When post-perovskite iron sesquioxide in No. 63 (ε$_{biax}$ = -2.4% in the (001) plane, all other strains zero) is calculated with r²SCAN, the computed bandgap is 0.00 eV. In the lab, Fe2O3 (hematite, R-3c) shows a band gap of 2.1 eV (n-type). When GeSc2S4 in F222 is calculated with DFT-LDA, the computed bandgap is 0.45 eV. When the strontium iron nitride SrFeN$_2$ in No. 64 is calculated with GGA-PBEsol, the computed bandgap is 0.00 eV. When C4H3IN2 in P21/c (on the lattice of C4H3BrN2) is calculated with ωB97X, the computed bandgap is 8.32 eV. We ran HLE17 on the manganese nitride Mn$_3$N in No. 187 and found that its computed bandgap is 0.00 eV. When BaFeTeO6 in P312 is calculated with WC, the computed bandgap is 0.29 eV. When ordered Sr$_{0.25}$Ca$_{0.75}$HfSb$_2$ in No. 166 is calculated with HSE, the computed bandgap is 0.00 eV. We ran r²SCAN on Cu3ZnTe4 in P-43m and found that its computed bandgap is 0.00 eV. We ran HSE on bismuth oxysulphide (Bi$_2$O$_2$S) in No. 58 (+0.5% equibiaxial strain in (100)) and found that its computed bandgap is 1.65 eV. When arsenic(V) chloride (AsCl$_5$) in No. 14 is calculated with evGW@r2SCAN, the computed bandgap is 4.47 eV. We ran AM05 on K2MoO4 in Fd-3m (on the lattice of Ag2MoO4) and found that its computed bandgap is 4.77 eV. We ran PBEsol+DMFT on the scandium manganese molybdenum oxide Sc$_2$MnMoO$_6$ in No. 146 and found that its computed bandgap is 0.29 eV. We ran GAM on Eu$_2$H$_3$Cl in No. 164 (+1.6% equibiaxial strain in (0001)) and found that its computed bandgap is 1.05 eV. We ran DFT-LDA on PtTaSe4 in C2/m and found that its computed bandgap is 0.00 eV. When PbGeSi in No. 164 is calculated with DFT-LDA, the computed bandgap is 0.00 eV. We ran TPSSh on indium gallium zinc oxide (InGaZnO$_4$) in No. 160 and found that its computed bandgap is 2.30 eV. Measurements on InGaZnO4 (phase not stated) find a band gap of 3.4 eV. When indium trichloride (InCl$_3$) in No. 71 (at p = 2 GPa) is calculated with HSE06+D3(BJ), the computed bandgap is 3.79 eV. When HfSn$_4$Se$_7$Te$_3$ in No. 156 is calculated with OFR2, the computed bandgap is 0.00 eV. We ran evGW@r2SCAN on ordered In$_{0.75}$Ga$_{0.25}$P$_{0.25}$As$_{0.75}$ in No. 8 and found that its computed bandgap is 0.68 eV. We ran HSE03 on the cadmium indium vanadium arsenide Cd$_2$InVAs$_4$ in No. 82 (+1.5% equibiaxial strain in (001)) (remark: doubtful: the k-points may have missed a band edge, or a crossing of bands) and found that its computed bandgap is 0.42 eV. When the titanium molybdenum rhenium sulfide TiMoReS$_6$ in No. 156 (at p = 4 GPa) is calculated with HSE, the computed bandgap is 0.00 eV. We ran optB86b-vdW on the Mo-Ru-Ga compound Mo$_3$Ru$_3$Ga$_2$ in No. 160 (+3% equibiaxial strain in (0001)) and found that its computed bandgap is 0.00 eV. We ran GGA-PBEsol on lead zirconium oxide (PbZrO$_3$) in No. 148 (+0.5% uniaxial deformation along [0001]) (remark: doubtful: it relaxed to a cell whose proportions differ from the given one's by over 8%) and found that its computed bandgap is 2.83 eV. We ran HSE on the yttrium lead carbide Y$_3$PbC in No. 221 (ε$_{biax}$ = +1.6% in the (110) plane, all other strains zero) and found that its computed bandgap is 0.00 eV. When the hafnium ruthenium antimonide Hf$_3$Ru$_4$Sb in No. 166 is calculated with GGA-PBEsol, the computed bandgap is 0.00 eV. When ordered Ga$_{0.875}$Al$_{0.125}$Te$_{0.125}$Se$_{0.875}$ in No. 156 (at p = 1 GPa) is calculated with rev-vdW-DF2, the computed bandgap is 0.54 eV. When the Mn-Co-In compound MnCo$_2$In$_3$ in No. 123 is calculated with HSE, the computed bandgap is 0.00 eV. We ran MS1 on In2AlGaSe6 in R3m (-1.5% uniaxial strain along [11-20]) and found that its computed bandgap is 0.91 eV. We ran HSE on the chromium niobium zirconium nitride Cr$_3$NbZr$_2$N$_6$ in No. 156 and found that its computed bandgap is 0.00 eV. We ran HSE on Ni5GaSe2 in I4/mmm (-3% biaxial strain in the (001) plane) and found that its computed bandgap is 0.00 eV. When Pb₂HFBr₂ in P4̄m2, #115 is calculated with r²SCAN, the computed bandgap is 2.67 eV. When the Mn-Rh-Ga compound MnRh$_3$Ga$_2$ in No. 164 (up-down-up-down spin configuration) is calculated with r²SCAN, the computed bandgap is 0.00 eV.